First-principles data

Crystal & Symmetry & Case & Functional & Remark & Result & observed \\
\hline
wurtzite MgO & P6₃mc, No. 186 & - & PBE & - & unit-cell edge length a 3.312 Å; c 5.113 Å; crystallographic density Dx 2.756 g/cc; average nearest-neighbor distance 1.990 Å; distance from oxygen to the closest atom in its first coordination shell 1.990 Å; longest O bond length in the first coordination shell 2.005 Å & MgO (periclase, Fm-3m): density 3.58 g/cm³ (298 K) \\
Sb₂Te₃ & R3̄m, No. 166 & +3% biaxial strain in the (0001) plane, other dimensions held & PBE+D3(BJ) & - & lowest optical phonon frequency at Γ (imaginary shown as negative) 47.39 cm-1 & - \\
TiCoAl₂ & Fm3̄m, No. 225 & - & PW91 & - & volume 14 Å3/atom & - \\
Pd5NiGe3 & Amm2 & - & MACE-MPA-0 (machine-learned potential) & - & bulk modulus K 149 GPa & - \\
TiPtPd₂Ge₂ & P2/m, No. 10 & - & PBE & - & average of the 11 shortest interatomic distances from the Ti site 2.814 Å & - \\
TaMo3 & Immm & - & EAM (force field) & - & volume 16 Å3/atom & - \\
SrAl₂PbO₆ & P4/mmm, No. 123 & at 16 GPa & PET-OMAD-S (machine-learned potential) & - & volume 10 Å3/atom & - \\
TiGeSi & F222, No. 22 & - & SevenNet-l3i5 (machine-learned potential) & - & volume 15 Å3/atom & - \\
MgTe & F4̄3m, No. 216 & - & MACE-MPA-0 (machine-learned potential) & - & aggregate compressional wave velocity VP 3.736 km/s; shear sound speed (polycrystalline) 1.772 km/s; θD from elastic constants 183.0 K & - \\
LaScB2O6 & R-3 & -0.75% uniaxial strain along [11-20] & vdW-DF-C09 & - & volume 12 Å3/atom & - \\
InNbS₃ & - & two-dimensional structure, +0.75% biaxial strain in its plane & PBE & doubtful & near-Fermi-level density of states (DOS, window half-width ≈ 0.2 eV) 0.368 states/eV per atom & - \\
InSb & P4/nmm & - & rev-vdW-DF2 & doubtful & near-Fermi-level density of states (DOS, window half-width ≈ 0.2 eV) 0.497 states/eV per atom; average electron speed at the Fermi level 7.743 10⁵ m/s & - \\
ordered Sn₀.₅Si₀.₅O₂ & Cmmm, No. 65 & - & rigid-ion Morse (force field) & - & volume 10 Å3/atom & - \\
MgCd3Zn2S6 & P3m1 & +1% biaxial strain in the (0001) plane & PBE & - & strain component in the direction normal to (0001) -0.734 % & - \\
ordered BeIr₂Ga₀.₅Al₀.₅ & R3̄m, No. 166 & - & LAK & - & near-Fermi-level density of states (DOS, window half-width ≈ 0.2 eV) 0.219 states/eV per atom & - \\
CdPb₅O₆ & - & two-dimensional structure, +1% uniaxial strain in its plane, at right angles to a shortest lattice vector & revPBE & - & electron affinity (EA) 1.8 eV & - \\
ordered Hf₀.₂₅Zr₀.₅Ti₀.₂₅O₂ & Pm, No. 6 & -1% uniaxial strain along [001] & PET-MAD-S 1.6 (machine-learned potential) & - & energy difference ΔE with respect to the unstrained lattice 0.141 meV atom⁻¹; σ (uniaxial, tension positive) -0.362 GPa & - \\
ordered In₀.₅Sc₀.₂₅Al₀.₂₅N & P3m1, No. 156 & - & PBE & - & electron band mass 0.18 m_0 & - \\
ordered HfS₀.₅SeTe₀.₅ & - & two-dimensional structure, -1.6% biaxial strain in its plane & MACE-MPA-0 (machine-learned potential) & - & energy difference ΔE with respect to the unstrained lattice 4.512 meV atom⁻¹; average in-plane stress σ2D (+ tensile, − compressive) -1.112 N/m & - \\
ordered Sr₀.₅Ca₀.₅Co₂O₄ & Imm2, No. 44 & - & PBE+U & - & volume 14 Å3/atom & - \\
KScSn₂O₆ & Amm2, No. 38 & - & r2SCAN & - & crystallographic density Dx 5.220 g/cc; average nearest-neighbor distance 2.094 Å; unit-cell edge length a 8.048 Å; b-axis lattice constant 5.641 Å; c 5.851 Å; average of the 4 shortest interatomic distances from the Sn site 2.021 Å & - \\
ordered SnS₀.₅Se₀.₅ & R3̄m, No. 166 & -1% biaxial strain in the (11-20) plane & PET-OMat-S (machine-learned potential) & - & lowest optical phonon frequency at Γ (imaginary shown as negative) -44.34 cm-1 & - \\
TiTaCN & R3m, No. 160 & - & PBEsol & - & near-Fermi-level density of states (DOS, window half-width ≈ 0.2 eV) 0.327 states/eV per atom; average electron speed at the Fermi level 6.852 10⁵ m/s & - \\
InS & P63/mmc & - & PBE0 & - & calculated VBM–CBM gap 2.3 eV & InS (β, orthorhombic, Pnnm): band gap 2.07 eV (indirect) \\
Si₂CO₆ & C2, No. 5 & -2.4% uniaxial strain along [010] & MACE-MPA-0 (machine-learned potential) & - & volume 11 Å3/atom & - \\
PbTiO₃ & Pm3̄m, No. 221 & on the lattice of PbZrO3 & LDA & doubtful & harmonic mean of the directional hole effective masses 1.758 m_0 & - \\
Sc₂Ga₂SbN₅ & I4̄m2, No. 119 & - & PBEsol & doubtful: the gap is so narrow that the bands may be inverted & electron band mass 0.23 m_0 & - \\
MoHfS₄ & P6̄m2, No. 187 & - & r²SCAN+D3(BJ) & - & bulk modulus K 51 GPa & - \\
AlNbO₄ & P4̄m2, No. 115 & - & MACE-MPA-0+D3(BJ) (machine-learned potential) & - & lowest optical phonon frequency at Γ (imaginary shown as negative) -49.80 cm-1 & - \\
Mg₂CdSn₅O₈ & Pm, No. 6 & - & HSEsol & - & calculated direct band gap 1.645 eV & - \\
VSnS₂Se₂ & - & two-dimensional structure & PBE & doubtful & electron work function 5.6 eV & - \\
Mo₃ReS₅Se₃ & P3m1, No. 156 & +1.2% uniaxial strain along [11-20] & r²SCAN+D3(BJ) & - & unit-cell edge length a 3.217 Å; c 24.99 Å; crystallographic density Dx 6.415 g/cc; average nearest-neighbor distance 2.436 Å; distance from rhenium to the closest atom in its first coordination shell 2.365 Å; longest Re bond length in the first coordination shell 2.541 Å & - \\